compound  space group  case  method  remark  result
Ge7Sn  P3m1  -  DFT-PBEsol  -  shear modulus (Hill average) 38.41 GPa; Young's modulus (Hill average) 95.59 GPa; elastic constant C11 115.5 GPa; elastic constant C12 40.12 GPa; elastic constant C13 28.54 GPa; elastic constant C33 135.7 GPa
As3BiGa3In  Amm2  under 1 GPa pressure  DFT-PBEsol  -  lattice constant a 4.163 Å; lattice constant b 8.358 Å; lattice constant c 11.82 Å; density 6.117 g/cm³; mean distance to the nearest neighbour 2.490 Å; shortest distance from Ga to its first shell of neighbours 2.439 Å
β-quartz GeO2  P6_222  -  RPBE  doubtful  hole mass (harmonic mean over directions) 3.572 m_e
L12 AuPd3  -  -  DFT-PBE  -  density of states within about 0.2 eV of the Fermi level 1.273 states/eV per atom; mean Fermi velocity 2.868 10⁵ m/s
Ag2AsFO3  C2/c  -3% axial strain in the [100] direction  DFT-PBEsol  -  longest distance from Ag to its first shell of neighbours 2.772 Å; mean transverse strain 1.750 %
Br16Nb3Ta3  Cm  (001) in-plane biaxial strain of -0.5%  PBE+D3(BJ)  -  energy relative to the unstrained cell 0.581 meV/atom; mean in-plane stress, positive in tension -0.648 GPa
AsNb3P3Ta  Pmm2  +0.75% axial strain in the [100] direction  DFT-PBEsol  -  calculated band gap 0.0 eV
Hf2S8TiZr  P2/m  +4.5% [010] uniaxial strain, lateral dimensions fixed  PBE+D3(BJ)  -  energy relative to the unstrained cell 17.46 meV/atom; uniaxial stress, positive in tension 5.703 GPa